Calculated properties

| Formula | Space group | Theory | G [GPa] | Tensile modulus [GPa] | Poisson's ratio ν | Calculated density [g/cm³] | Modulus of hydrostatic compression [GPa] | Universal elastic anisotropy (A_U) |
|---|---|---|---|---|---|---|---|---|
| In2MgBa8 | C2/m | DFT-r2SCAN | 7.9 | 19.5 | 0.24 | 4.20 | 12.1 | 0.63 |
| USrBa2O6 | P2_1/c | DFT-r2SCAN | 41.1 | 108 | 0.32 | 6.63 | 97.4 | 0.14 |
| Hg2NaO2I | P6_222 | DFT-r2SCAN | 12.3 | 33.2 | 0.35 | 7.40 | 34.3 | 4.1 |
| BiPd6Ti | P4/mmm | DFT-r2SCAN | 56.1 | 151 | 0.34 | 11.6 | 160 | 0.23 |
| monoclinic tripotassium sodium diselenate | - | DFT-r2SCAN | 20.7 | 51.6 | 0.24 | 3.19 | 33.6 | 0.30 |
| BeCs3Br5 | I4/mcm | r2SCAN+rVV10 | 9.0 | 22.6 | 0.25 | 4.11 | 15.2 | 0.36 |
| InNiTb | P-62m | DFT-r2SCAN | 27.0 | 73.8 | 0.37 | 9.20 | 92.4 | 2.9 |
| Al20Ti2Pr | Fd-3m | DFT-r2SCAN | 63.9 | 156 | 0.22 | 3.29 | 93.4 | 0.10 |